Computed values

Calculations on the reaction SiHCH2CHCH2* → CH2CHCH2* + SiH* on Co/Si-terminated CoSi(100) with harmonic transition-state theory on r2SCAN+rVV10//rev-vdW-DF2 (remark: the same calculation in rev-vdW-DF2 missed its lab check on barriers; the slab's lower magnetic state isn't used) yield a log10 of the forward rate constant in s⁻¹ (200 °C) of 2.1, a log10 of the forward rate constant in s⁻¹ (300 °C) of 4.0, a log10 of the forward rate constant in s⁻¹ (400 °C) of 5.3 and a log10 of the backward rate constant in s⁻¹ (300 °C, per site at unit coverages) of 6.5.
Calculations on the reaction Nb(CH3NCH2)(N(CH3)2)4* → Nb(N(CH3)2)4* + CH3NCH2* on Si-terminated NbSi2(10-12) with harmonic transition-state theory on RPBE//rev-vdW-DF2 (remark: the barrier may be far too high, as the path may not begin at the reactant's lowest pose) yield a log10 of the forward rate constant in s⁻¹ (200 °C) of 4.1, a log10 of the forward rate constant in s⁻¹ (300 °C) of 5.7, a log10 of the forward rate constant in s⁻¹ (400 °C) of 6.8 and a log10 of the backward rate constant in s⁻¹ (300 °C, per site at unit coverages) of -4.5.
With harmonic transition-state theory on r2SCAN+rVV10//rev-vdW-DF2, we obtain for splitting of chemisorbed SiBr$_{2}$I into adsorbed SiBr$_{2}$ and an iodine adatom on Si-terminated WSi$_{2}$(112) with the tetragonal structure (remark: the same calculation in rev-vdW-DF2 missed its lab check on barriers) a log10 of the forward rate constant in s⁻¹ (200 °C) of 11.3, a log10 of the forward rate constant in s⁻¹ (300 °C) of 11.5, a log10 of the forward rate constant in s⁻¹ (400 °C) of 11.7 and a log10 of the backward rate constant in s⁻¹ (300 °C, per site at unit coverages) of 6.3.
Calculations on the reaction Ti(CH3CH(CH2)CH3)F3* → Ti(CH3C(CH2)CH3)F3* + H* on Al-terminated γ-TiAl(110) with harmonic transition-state theory on rev-vdW-DF2 (remark: this method missed its lab check on barriers; the barrier may be too low, as DFT didn't follow the whole path) yield a log10 of the forward rate constant in s⁻¹ (200 °C) of 8.7, a log10 of the forward rate constant in s⁻¹ (300 °C) of 9.5, a log10 of the forward rate constant in s⁻¹ (400 °C) of 10.1 and a log10 of the backward rate constant in s⁻¹ (300 °C, per site at unit coverages) of 9.8.
Calculations on the reaction Ru(CH2CHCH2)(CH2CCH2)* → Ru(CH2CHCH2)* + CH2CCH2* on Ru(0001) with harmonic transition-state theory on r2SCAN+rVV10//rev-vdW-DF2 (remark: the same calculation in rev-vdW-DF2 missed its lab check on barriers) yield a log10 of the forward rate constant in s⁻¹ (200 °C) of 7.0, a log10 of the forward rate constant in s⁻¹ (300 °C) of 8.3, a log10 of the forward rate constant in s⁻¹ (400 °C) of 9.1 and a log10 of the backward rate constant in s⁻¹ (300 °C, per site at unit coverages) of 9.8.
With harmonic transition-state theory on rev-vdW-DF2, we obtain for Al(Me-amd)Cl* → AlCl* + Me-amd* on the Al/Sc-terminated Al$_{3}$Sc(111) surface (Me-amd: N,N'-dimethylacetamidinate) (remark: this method missed its lab check on barriers) a log10 of the forward rate constant in s⁻¹ (200 °C) of 7.1, a log10 of the forward rate constant in s⁻¹ (300 °C) of 7.8, a log10 of the forward rate constant in s⁻¹ (400 °C) of 8.3 and a log10 of the backward rate constant in s⁻¹ (300 °C, per site at unit coverages) of 10.9.
Calculations on the reaction CH* + O* → OH* + C* on Mo(321) with harmonic transition-state theory on RPBE//rev-vdW-DF2 yield a log10 of the forward rate constant in s⁻¹ (200 °C, per site at unit coverages) of 1.0, a log10 of the forward rate constant in s⁻¹ (300 °C, per site at unit coverages) of 3.1, a log10 of the forward rate constant in s⁻¹ (400 °C, per site at unit coverages) of 4.6 and a log10 of the backward rate constant in s⁻¹ (300 °C, per site at unit coverages) of 7.3.
With harmonic transition-state theory on r2SCAN+rVV10//rev-vdW-DF2, we obtain for the step in which adsorbed H$_{2}$O and adsorbed I react to give adsorbed HI and adsorbed OH on Cu(111) (remark: the same calculation in rev-vdW-DF2 missed its lab check on barriers) a log10 of the forward rate constant in s⁻¹ (200 °C, per site at unit coverages) of -4.7, a log10 of the forward rate constant in s⁻¹ (300 °C, per site at unit coverages) of -1.8, a log10 of the forward rate constant in s⁻¹ (400 °C, per site at unit coverages) of 0.3 and a log10 of the backward rate constant in s⁻¹ (300 °C, per site at unit coverages) of 12.1.
With harmonic transition-state theory on r2SCAN+rVV10//rev-vdW-DF2, we obtain for the reaction H$_{2}$O* + I* → HI* + OH* on Si-terminated CoSi$_{2}$(111) (remark: the same calculation in rev-vdW-DF2 missed its lab check on barriers; no saddle, and the path may rise further) a log10 of the forward rate constant in s⁻¹ (200 °C, per site at unit coverages) of 4.9, a log10 of the forward rate constant in s⁻¹ (300 °C, per site at unit coverages) of 6.1, a log10 of the forward rate constant in s⁻¹ (400 °C, per site at unit coverages) of 7.0 and a log10 of the backward rate constant in s⁻¹ (300 °C, per site at unit coverages) of 12.4.
Calculations on Ti(NH$_{3}$)Br$_{2}$(a) → TiBr$_{2}$(a) + NH$_{3}$(a), TiN(100), N/Ti termination with harmonic transition-state theory on optB88-vdW//rev-vdW-DF2 (remark: the same calculation in rev-vdW-DF2 missed its lab check on barriers) yield a log10 of the forward rate constant in s⁻¹ (200 °C) of 10.2, a log10 of the forward rate constant in s⁻¹ (300 °C) of 10.6, a log10 of the forward rate constant in s⁻¹ (400 °C) of 10.9 and a log10 of the backward rate constant in s⁻¹ (300 °C, per site at unit coverages) of 10.6.
With harmonic transition-state theory on r2SCAN+rVV10//rev-vdW-DF2, we obtain for the reaction Ta((CH3)3CN)(N(CH3)2)3(NH)* → Ta((CH3)3CN)(HN(CH3)2)(N(CH3)2)2N* on N-terminated ε-TaN(10-11) (remark: the same calculation in rev-vdW-DF2 missed its lab check on barriers) a log10 of the forward rate constant in s⁻¹ (200 °C) of -0.3, a log10 of the forward rate constant in s⁻¹ (300 °C) of 1.9, a log10 of the forward rate constant in s⁻¹ (400 °C) of 3.5 and a log10 of the backward rate constant in s⁻¹ (300 °C) of 3.8.
Calculations on HCN* -> CH* + N* on RhSi(011) with the MnP structure, Si-terminated, in the b < a < c setting with harmonic transition-state theory on RPBE//rev-vdW-DF2 yield a log10 of the forward rate constant in s⁻¹ (200 °C) of -12.9, a log10 of the forward rate constant in s⁻¹ (300 °C) of -8.4, a log10 of the forward rate constant in s⁻¹ (400 °C) of -5.3, a log10 of the backward rate constant in s⁻¹ (300 °C, per site at unit coverages) of 3.3 and a log10 of the reaction probability per collision from the gas (300 °C) of -21.4.
With harmonic transition-state theory on RPBE//rev-vdW-DF2, we obtain for the reaction Mo(Cp)* + H* → Mo* + CpH* on Si-terminated hexagonal MoSi2(10-11) (remark: only an estimate, as no saddle converged) a log10 of the forward rate constant in s⁻¹ (200 °C, per site at unit coverages) of -18.8, a log10 of the forward rate constant in s⁻¹ (300 °C, per site at unit coverages) of -13.1, a log10 of the forward rate constant in s⁻¹ (400 °C, per site at unit coverages) of -9.1 and a log10 of the backward rate constant in s⁻¹ (300 °C, per site at unit coverages) of 4.6.
Calculations on the reaction Ni(CH2CHCH2)(Cp)* → Ni(Cp)* + CH2CHCH2* on Al/Ni-terminated NiAl(110) with harmonic transition-state theory on optB88-vdW//rev-vdW-DF2 (remark: the same calculation in rev-vdW-DF2 missed its lab check on barriers; DFT didn't follow the whole path) yield a log10 of the forward rate constant in s⁻¹ (200 °C) of -1.3, a log10 of the forward rate constant in s⁻¹ (300 °C) of 1.0, a log10 of the forward rate constant in s⁻¹ (400 °C) of 2.6, a log10 of the backward rate constant in s⁻¹ (300 °C, per site at unit coverages) of -9.7 and a log10 of the reaction probability per collision from the gas (300 °C) of -10.0.
Calculations on MoO(NH$_{2}$)Cl$_{2}$* dissociation to MoO(NH$_{2}$)Cl* and Cl* on the Mo/N termination of β-Mo$_{2}$N(001) with harmonic transition-state theory on r2SCAN+rVV10//rev-vdW-DF2 (remark: the same calculation in rev-vdW-DF2 missed its lab check on barriers; the program warned about an electronic state) yield a log10 of the forward rate constant in s⁻¹ (200 °C) of 7.2, a log10 of the forward rate constant in s⁻¹ (300 °C) of 8.2, a log10 of the forward rate constant in s⁻¹ (400 °C) of 9.0 and a log10 of the backward rate constant in s⁻¹ (300 °C, per site at unit coverages) of 9.2.
Calculations on the reaction Al(CH2CHCH2)Cl* → Al(CH2CHCH2)* + Cl* on Al/Rh-terminated RhAl(110) with harmonic transition-state theory on r2SCAN+rVV10//rev-vdW-DF2 (remark: the same calculation in rev-vdW-DF2 missed its lab check on barriers) yield a log10 of the forward rate constant in s⁻¹ (200 °C) of 7.1, a log10 of the forward rate constant in s⁻¹ (300 °C) of 8.2, a log10 of the forward rate constant in s⁻¹ (400 °C) of 9.0 and a log10 of the backward rate constant in s⁻¹ (300 °C, per site at unit coverages) of 11.5.
With harmonic transition-state theory on rev-vdW-DF2, we obtain for the reaction Ta(N(CH3)2)5* → Ta(CH3NCH2)(N(CH3)2)4* + H* on Si-terminated TaSi2(10-12) (remark: this method missed its lab check on barriers; the barrier may be too low, as DFT didn't follow the whole path) a log10 of the forward rate constant in s⁻¹ (200 °C) of 10.2, a log10 of the forward rate constant in s⁻¹ (300 °C) of 10.9, a log10 of the forward rate constant in s⁻¹ (400 °C) of 11.3, a log10 of the backward rate constant in s⁻¹ (300 °C, per site at unit coverages) of 10.0 and a log10 of the reaction probability per collision from the gas (300 °C) of -0.1.
Calculations on the reaction Al(CH3CH(CH2)CH3)2* → Al(CH3CH(CH2)CH3)* + CH3CH(CH2)CH3* on Al-terminated θ-CuAl2(001) with harmonic transition-state theory on RPBE//rev-vdW-DF2 yield a log10 of the forward rate constant in s⁻¹ (200 °C) of 10.3, a log10 of the forward rate constant in s⁻¹ (300 °C) of 10.6, a log10 of the forward rate constant in s⁻¹ (400 °C) of 10.9 and a log10 of the backward rate constant in s⁻¹ (300 °C, per site at unit coverages) of 8.2.
Calculations on CH$_{2}$N* → CH$_{2}$* + N* on Ni/Si-terminated NiSi(111) with harmonic transition-state theory on rev-vdW-DF2 (remark: this method missed its lab check on barriers) yield a log10 of the forward rate constant in s⁻¹ (200 °C) of -2.1, a log10 of the forward rate constant in s⁻¹ (300 °C) of 0.7, a log10 of the forward rate constant in s⁻¹ (400 °C) of 2.7 and a log10 of the backward rate constant in s⁻¹ (300 °C, per site at unit coverages) of -0.6.
Calculations on the dissociation of adsorbed CH$_{3}$CH$_{2}$OH into adsorbed CH$_{2}$CH$_{2}$OH and H on Cl-precovered Rh(111) (6.0 Cl atoms per nm²) (lateral cell area: 1.01 nm²) with harmonic transition-state theory on r2SCAN+rVV10//rev-vdW-DF2 (remark: the same calculation in rev-vdW-DF2 missed its lab check on clean surfaces' barriers; the slab's lower magnetic state isn't used) yield a log10 of the forward rate constant in s⁻¹ (200 °C) of 4.3, a log10 of the forward rate constant in s⁻¹ (300 °C) of 5.5, a log10 of the forward rate constant in s⁻¹ (400 °C) of 6.4 and a log10 of the backward rate constant in s⁻¹ (300 °C, per site at unit coverages) of 8.7.
With harmonic transition-state theory on RPBE//rev-vdW-DF2, we obtain for C$_{2}$H$_{4}$* → CH$_{2}$CH* + H* on Ir(111) already carrying 7.8 × 10¹⁴ CH/cm² (lateral cell area: 1.03 nm²) a log10 of the forward rate constant in s⁻¹ (200 °C) of 7.7, a log10 of the forward rate constant in s⁻¹ (300 °C) of 8.6, a log10 of the forward rate constant in s⁻¹ (400 °C) of 9.2 and a log10 of the backward rate constant in s⁻¹ (300 °C, per site at unit coverages) of 8.3.
With harmonic transition-state theory on rev-vdW-DF2, we obtain for SiClOCH(CH$_{3}$)$_{2}$* decomposition to SiOCH(CH$_{3}$)$_{2}$* + Cl* on the Si termination of C49-TiSi$_{2}$(021) in the a < c < b cell setting (remark: this method missed its lab check on barriers; the surface itself rearranges; the barrier may be too low, as DFT didn't follow the whole path) a log10 of the forward rate constant in s⁻¹ (200 °C) of 9.8, a log10 of the forward rate constant in s⁻¹ (300 °C) of 10.3, a log10 of the forward rate constant in s⁻¹ (400 °C) of 10.6 and a log10 of the backward rate constant in s⁻¹ (300 °C, per site at unit coverages) of 4.8.
Calculations on dissociation of adsorbed OSiO into SiO* and O* on Si-terminated NiSi$_{2}$(111) with harmonic transition-state theory on RPBE//rev-vdW-DF2 yield a log10 of the forward rate constant in s⁻¹ (200 °C) of -6.1, a log10 of the forward rate constant in s⁻¹ (300 °C) of -2.6, a log10 of the forward rate constant in s⁻¹ (400 °C) of -0.2 and a log10 of the backward rate constant in s⁻¹ (300 °C, per site at unit coverages) of 7.0.
With harmonic transition-state theory on r2SCAN+rVV10//rev-vdW-DF2, we obtain for the reaction Co(iPr-dad)* → Co* + iPr-dad* on Al/Co-terminated CoAl(110) (iPr-dad: 1,4-diisopropyl-1,4-diazabutadiene) (remark: the same calculation in rev-vdW-DF2 missed its lab check on barriers; the energy of spin polarization is rev-vdW-DF2's; the program warned about an electronic state; may be too high, as its change with spin is borrowed; DFT didn't follow the whole path; the slab's lower magnetic state isn't used) a log10 of the forward rate constant in s⁻¹ (200 °C) of 0.1, a log10 of the forward rate constant in s⁻¹ (300 °C) of 2.4, a log10 of the forward rate constant in s⁻¹ (400 °C) of 4.0 and a log10 of the backward rate constant in s⁻¹ (300 °C, per site at unit coverages) of 0.7.
Calculations on dissociation of adsorbed CHNH$_{2}$ into CNH$_{2}$* and H* on Si-terminated Mo$_{3}$Si(110) with harmonic transition-state theory on RPBE//rev-vdW-DF2 yield a log10 of the forward rate constant in s⁻¹ (200 °C) of 3.2, a log10 of the forward rate constant in s⁻¹ (300 °C) of 5.0, a log10 of the forward rate constant in s⁻¹ (400 °C) of 6.3 and a log10 of the backward rate constant in s⁻¹ (300 °C, per site at unit coverages) of 9.9.
Calculations on the decomposition CH$_{3}$NH$_{2}$* → CH$_{3}$NH* + H* over Si-terminated PtSi(011), indexed with b < a < c with harmonic transition-state theory on RPBE//rev-vdW-DF2 yield a log10 of the forward rate constant in s⁻¹ (200 °C) of 4.9, a log10 of the forward rate constant in s⁻¹ (300 °C) of 6.3, a log10 of the forward rate constant in s⁻¹ (400 °C) of 7.2, a log10 of the backward rate constant in s⁻¹ (300 °C, per site at unit coverages) of -0.5 and a log10 of the reaction probability per collision from the gas (300 °C) of -3.4.
With harmonic transition-state theory on r2SCAN+rVV10//rev-vdW-DF2, we obtain for the elementary step Al(C$_{2}$H$_{5}$)(CH$_{3}$)* + * → Al(CH$_{3}$)* + C$_{2}$H$_{5}$* on Al-terminated Al$_{3}$Ti(110) (remark: the same calculation in rev-vdW-DF2 missed its lab check on barriers; no saddle, as the path falls straight to the products) a log10 of the forward rate constant in s⁻¹ (200 °C) of 12.4, a log10 of the forward rate constant in s⁻¹ (300 °C) of 12.4, a log10 of the forward rate constant in s⁻¹ (400 °C) of 12.4 and a log10 of the backward rate constant in s⁻¹ (300 °C, per site at unit coverages) of 12.0.
Calculations on HBr* dissociation to Br* and H* on the W(110) surface with harmonic transition-state theory on rev-vdW-DF2 (remark: this method missed its lab check on barriers; the saddle is mainly another motion than the bond's breaking) yield a log10 of the forward rate constant in s⁻¹ (200 °C) of 12.4, a log10 of the forward rate constant in s⁻¹ (300 °C) of 12.3, a log10 of the forward rate constant in s⁻¹ (400 °C) of 12.3, a log10 of the backward rate constant in s⁻¹ (300 °C, per site at unit coverages) of -8.4 and a log10 of the reaction probability per collision from the gas (300 °C) of 0.0.
Calculations on the reaction C2H5* → C2H4* + H* on Ru/Si-terminated CsCl-type RuSi(110) with harmonic transition-state theory on RPBE//rev-vdW-DF2 yield a log10 of the forward rate constant in s⁻¹ (200 °C) of 2.6, a log10 of the forward rate constant in s⁻¹ (300 °C) of 4.3, a log10 of the forward rate constant in s⁻¹ (400 °C) of 5.6 and a log10 of the backward rate constant in s⁻¹ (300 °C, per site at unit coverages) of 5.5.